We ran r2SCAN+rVV10//rev-vdW-DF2 on the reaction SiClN(C(CH3)(NCH3))(CH3)* → SiN(C(CH3)(NCH3))(CH3)* + Cl* on Ni/Si-terminated NiSi(010) (axes b < a < c) (remark: not checked against measurements) and found that its ΔE_rxn (species adsorbed separately) is -0.15 eV.